We ran r2SCAN+rVV10 on the reaction La-O + CH3OH → La-OCH3 + H-O of one molecule with one La-O bond in amorphous phase of LaAlO3 (at one 2.37 Å bond picked for a low product, with the attacked La bonded to 6 O, and the leaving O to 4 La at angles of 96°, 115° and 138° to the bond, in the product) (remark: a learned potential made the glass; other bonds change too; the molecule splits at another bond first; the attacked bond doesn't fully break) and found that its attacked-La Bader charge is 2.13 e, its QTAIM charge of the leaving O atom is -1.36 e, its net Bader charge on the reacting molecule's O is -1.35 e and its Bader charge of the transferred hydrogen is 0.59 e.